Simulation summary

C12H11HgI2N3O2 (P-1)
functional: r2SCAN+rVV10
mean Bader basin volume (Hg): 25.5 Å³
mean Bader basin volume (C): 9.1 Å³
mean Bader basin volume (O): 15.6 Å³
mean Bader basin volume (N): 13.8 Å³
mean Bader basin volume (H): 6.4 Å³
mean Bader basin volume (I): 49.7 Å³